Calculated properties

Compound & Symmetry & Case & Functional & Remark & Result \\
\hline
Hf$_{3}$ScN$_{4}$ & Pm-3m, no. 221 & neutral V$_\text{N}$ (next to 4 Hf and 2 Sc), supercell of 32 atoms & DFT (r2SCAN) & - & density of electronic states g(E) within roughly 0.4 eV on either side of the Fermi level 0.301 states/eV per atom \\
Ge$_{2}$Si$_{5}$C$_{5}$ & P3m1, no. 156 & - & hybrid DFT (HSE06) & - & density of electronic states g(E) within roughly 0.4 eV on either side of the Fermi level 0.086 states/eV per atom \\
Ti$_{6}$Ge$_{2}$Si & P31m, no. 157 & neutral V$_\text{Si}$, supercell of 54 atoms & DFT (PBEsol) & - & density of electronic states g(E) within roughly 0.4 eV on either side of the Fermi level 0.769 states/eV per atom \\
Mn$_{3}$Hf$_{2}$Ge & P6$_{3}$/mmc, no. 194 & - & PBEsol+SOC & - & density of electronic states g(E) within roughly 0.4 eV on either side of the Fermi level 1.081 states/eV per atom; max. atomic spin moment m$_{s}$ 0.442 μ_B; largest orbital moment magnitude on any atom 0.006 μ_B \\
GaTi$_{2}$C MAX phase & - & vanadium-for-Ga substitution, 1 in every 8 substituted & DFT (r2SCAN) & - & density of electronic states g(E) within roughly 0.4 eV on either side of the Fermi level 0.450 states/eV per atom; spin polarization near E$_{F}$ 5.22 %; M$_{tot}$ per cell 2.998 μ_B; max. atomic spin moment m$_{s}$ 2.271 μ_B \\
A15 Nb$_{3}$Si & Pm-3n, no. 223 & Sb$_\text{Nb}$, 1 in every 24 substituted & DFT (PBEsol) & - & density of electronic states g(E) within roughly 0.4 eV on either side of the Fermi level 0.830 states/eV per atom \\
CsCl-type AlRu & - & - & MS0 & - & density of electronic states g(E) within roughly 0.4 eV on either side of the Fermi level 0.734 states/eV per atom \\
Al$_{3}$NiPtCoZr$_{3}$ & P3, no. 143 & - & r2SCAN-L & doubtful: the average over energy may be far from the value at the Fermi level itself, and can even change the other way & density of electronic states g(E) within roughly 0.4 eV on either side of the Fermi level 0.474 states/eV per atom \\
W$_{2}$TaB$_{4}$ & Immm, no. 71 & neutral V$_\text{B}$ (9-fold site), supercell of 35 atoms & DFT (PBEsol) & - & density of electronic states g(E) within roughly 0.4 eV on either side of the Fermi level 0.310 states/eV per atom \\
ZrIrGa5 & P4/mmm & - & DFT (PBEsol) & - & density of electronic states g(E) within roughly 0.4 eV on either side of the Fermi level 0.377 states/eV per atom \\
Au$_{2}$Pd$_{3}$Sr & P6/mmm, no. 191 & Ba$_\text{Sr}$, 1 in every 6 substituted & hybrid DFT (HSE06) & - & density of electronic states g(E) within roughly 0.4 eV on either side of the Fermi level 0.336 states/eV per atom \\
L11 PtCu & R-3m & Bi substituting for Cu, 1 in 16 & MGGAC & - & density of electronic states g(E) within roughly 0.4 eV on either side of the Fermi level 0.465 states/eV per atom \\
CdTa$_{5}$Se$_{12}$ & P31m, no. 157 & well-separated dopants & HSE06+D3(BJ) & - & density of electronic states g(E) within roughly 0.4 eV on either side of the Fermi level 0.395 states/eV per atom \\
WV$_{2}$ & I4/mmm, no. 139 & - & HSEsol & - & density of electronic states g(E) within roughly 0.4 eV on either side of the Fermi level 0.954 states/eV per atom \\
Pd2Co2Ni2Si3 & Amm2 & - & DFT (r2SCAN) & doubtful: a missing or small moment may come from starting with too little spin, or none & density of electronic states g(E) within roughly 0.4 eV on either side of the Fermi level 0.732 states/eV per atom \\
Au$_{2}$MgCa & P4/mmm, no. 123 & neutral Mg$_\text{Ca}$, supercell of 32 atoms & hybrid DFT (HSE06) & - & density of electronic states g(E) within roughly 0.4 eV on either side of the Fermi level 0.330 states/eV per atom \\
Ca2AuCu3Ge4 & P-4m2 & - & SG4 & - & density of electronic states g(E) within roughly 0.4 eV on either side of the Fermi level 0.382 states/eV per atom \\
WZnN$_{2}$ & P6$_{3}$mc, no. 186 & - & DFT-LDA & - & density of electronic states g(E) within roughly 0.4 eV on either side of the Fermi level 0.053 states/eV per atom \\
Mg3In2Ga & Cmmm & - & DFT (r2SCAN) & - & density of electronic states g(E) within roughly 0.4 eV on either side of the Fermi level 0.344 states/eV per atom \\
1T-TaS2 & P-3m1 & Pb substituting for Ta, 11.1% Pb & r2SCAN+SOC & doubtful: the cells may differ in a second way, such as a distortion that only some of them made, so their differences needn't come from the stated change & density of electronic states g(E) within roughly 0.4 eV on either side of the Fermi level 0.379 states/eV per atom \\
AuAgTe & C2/m, no. 12 & S$_\text{Te}$, x_S = 25% & hybrid DFT (HSE06) & doubtful: it relaxed to a cell whose proportions differ from the given one's by over 8% & density of electronic states g(E) within roughly 0.4 eV on either side of the Fermi level 0.043 states/eV per atom \\
Zr$_{3}$Sb$_{4}$ & I4/mmm, no. 139 & Sc$_\text{Zr}$ (14-fold site), 1 in every 15 substituted & hybrid DFT (HSE06) & - & density of electronic states g(E) within roughly 0.4 eV on either side of the Fermi level 0.390 states/eV per atom \\
Gd$_{4}$Sb$_{3}$ & I-43d, no. 220 & - & HISS & - & density of electronic states g(E) within roughly 0.4 eV on either side of the Fermi level 0.255 states/eV per atom; spin polarization near E$_{F}$ 74.99 %; max. atomic spin moment m$_{s}$ 7.455 μ_B \\
Ni$_{4}$La$_{2}$SbAs$_{3}$ & P-4m2, no. 115 & - & hybrid DFT (HSE06) & - & density of electronic states g(E) within roughly 0.4 eV on either side of the Fermi level 0.383 states/eV per atom \\
Ni$_{8}$Ge$_{3}$Si & Imm2, no. 44 & neutral V$_\text{Ni}$ (site 2 of 5), supercell of 36 atoms & DFT (PBEsol) & - & density of electronic states g(E) within roughly 0.4 eV on either side of the Fermi level 0.554 states/eV per atom \\
Cu$_{4}$AuGd & F-43m, no. 216 & - & HISS & - & density of electronic states g(E) within roughly 0.4 eV on either side of the Fermi level 0.342 states/eV per atom; spin polarization near E$_{F}$ -15.31 %; max. atomic spin moment m$_{s}$ 7.108 μ_B \\
InTi$_{2}$N MAX phase & - & - & TM & - & density of electronic states g(E) within roughly 0.4 eV on either side of the Fermi level 0.526 states/eV per atom \\
BiCu$_{6}$O$_{8}$ & Fm-3m, no. 225 & neutral C$_\text{i}$, supercell of 30 atoms & DFT-LDA & - & density of electronic states g(E) within roughly 0.4 eV on either side of the Fermi level 0.469 states/eV per atom \\
MoTa$_{7}$ & Cmmm, no. 65 & Hf$_\text{Ta}$ (next to 8 Ta), x_Hf = 14.3% & hybrid DFT (HSE06) & - & density of electronic states g(E) within roughly 0.4 eV on either side of the Fermi level 0.964 states/eV per atom \\
VMo$_{3}$Se$_{4}$Te$_{4}$ & P1, no. 1 & neutral Va$_\text{Te}$ (site 3 of 4), supercell of 24 atoms & DFT (r2SCAN) & - & density of electronic states g(E) within roughly 0.4 eV on either side of the Fermi level 0.328 states/eV per atom; spin polarization near E$_{F}$ -14.70 %; M$_{tot}$ per cell 1.475 μ_B; max. atomic spin moment m$_{s}$ 0.970 μ_B \\
Hf5Zn & P4/mmm & neutral Hf interstitial, 24-atom cell & DFT (PBEsol) & - & density of electronic states g(E) within roughly 0.4 eV on either side of the Fermi level 1.077 states/eV per atom \\
In$_{4}$Ag$_{15}$Au & P4/mmm, no. 123 & Ga$_\text{In}$ (site 2 of 2), 1 in every 8 substituted & v2-sregTM & - & density of electronic states g(E) within roughly 0.4 eV on either side of the Fermi level 0.307 states/eV per atom \\